Simulation summary

formula  symmetry  functional  result
tetragonal InTa₂Ti₂  I4/mmm  r2SCAN  plasma energy ħω_p along a 5.3 eV; plasma energy along the c axis 1.9 eV
orthorhombic CoSbTe  Pmn2₁  PBEsol + spin-orbit coupling  plasma energy ħω_p along a 2.7 eV; b-axis plasma energy 1.9 eV; plasma energy along the c axis 2.3 eV
hexagonal Al₉BaNi₂  P6/mmm  r2SCAN  Drude plasma energy 4.1 eV; ⟨v_F²⟩^(1/2) 0.58 ×10⁶ m/s; spin-summed density of states at the Fermi energy 0.34 per eV per atom; EPC constant λ 0.42; λ_tr 0.39; phonon energy at which the cumulative transport electron-phonon coupling reaches half its total 23 meV
monoclinic Ba₃Ga₄Si₂  C2/m  r2SCAN  Drude plasma energy 2.4 eV; ⟨v_F²⟩^(1/2) 0.37 ×10⁶ m/s; spin-summed density of states at the Fermi energy 0.46 per eV per atom; EPC constant λ 0.67; λ_tr 0.71; phonon energy at which the cumulative transport electron-phonon coupling reaches half its total 9.2 meV
hexagonal AlPtZr  P6̄2c  PBEsol + spin-orbit coupling  plasma energy ħω_p along a 1.1 eV; plasma energy along the c axis 2.7 eV
tetragonal BaPtSi₃  I4mm  PBEsol + spin-orbit coupling  plasma energy ħω_p along a 4.7 eV; plasma energy along the c axis 3.6 eV
α-BMo  -  r2SCAN  plasma energy ħω_p along a 5.9 eV; plasma energy along the c axis 4.8 eV
orthorhombic B₄Mg₂Ru₅  Pbam  PBEsol  Drude plasma energy 3.2 eV; ⟨v_F²⟩^(1/2) 0.33 ×10⁶ m/s; Allen–Dynes logarithmically averaged phonon energy 23 meV; Allen–Dynes root-mean-square phonon frequency ω_2 33 meV; λ⟨ω²⟩ 310 meV²; phonon energy at which the cumulative electron-phonon coupling λ(ω) reaches half its total 22 meV
hexagonal B₂Rh₆Sn₅  P6̄2m  PBEsol + spin-orbit coupling  Drude plasma energy 3.3 eV; ⟨v_F²⟩^(1/2) 0.50 ×10⁶ m/s; spin-summed density of states at the Fermi energy 0.26 per eV per atom; EPC constant λ 0.18; λ_tr 0.20; phonon energy at which the cumulative transport electron-phonon coupling reaches half its total 16 meV
SrRu2P2  I4/mmm  r2SCAN  Drude plasma energy 3.8 eV; ⟨v_F²⟩^(1/2) 0.57 ×10⁶ m/s; Allen–Dynes logarithmically averaged phonon energy 18 meV; Allen–Dynes root-mean-square phonon frequency ω_2 26 meV; λ⟨ω²⟩ 190 meV²; phonon energy at which the cumulative electron-phonon coupling λ(ω) reaches half its total 14 meV
orthorhombic InLi₂  Cmcm  r2SCAN  plasma energy ħω_p along a 5.5 eV; b-axis plasma energy 4.4 eV; plasma energy along the c axis 6.2 eV
BaMg2GaSi  I4mm  r2SCAN  plasma energy ħω_p along a 4.0 eV; plasma energy along the c axis 2.8 eV
cubic Laves phase LaPt₂  -  PBEsol + spin-orbit coupling  Drude plasma energy 2.7 eV; ⟨v_F²⟩^(1/2) 0.39 ×10⁶ m/s; Allen–Dynes logarithmically averaged phonon energy 11 meV; Allen–Dynes root-mean-square phonon frequency ω_2 12 meV; λ⟨ω²⟩ 33 meV²; phonon energy at which the cumulative electron-phonon coupling λ(ω) reaches half its total 10 meV
orthorhombic DyGeNi  Pnma  r2SCAN  Drude plasma energy 3.6 eV; ⟨v_F²⟩^(1/2) 0.39 ×10⁶ m/s; spin-summed density of states at the Fermi energy 0.56 per eV per atom; EPC constant λ 0.47; λ_tr 0.48; phonon energy at which the cumulative transport electron-phonon coupling reaches half its total 13 meV
tetragonal Cu₄In₂ScTi  P4/mmm  r2SCAN  Drude plasma energy 4.1 eV; ⟨v_F²⟩^(1/2) 0.60 ×10⁶ m/s; Allen–Dynes logarithmically averaged phonon energy 14 meV; Allen–Dynes root-mean-square phonon frequency ω_2 18 meV; λ⟨ω²⟩ 63 meV²; phonon energy at which the cumulative electron-phonon coupling λ(ω) reaches half its total 14 meV
CsCl-type AlRu  -  r2SCAN  Drude plasma energy 8.0 eV; ⟨v_F²⟩^(1/2) 0.65 ×10⁶ m/s; spin-summed density of states at the Fermi energy 0.77 per eV per atom; EPC constant λ 0.38; λ_tr 0.40; phonon energy at which the cumulative transport electron-phonon coupling reaches half its total 19 meV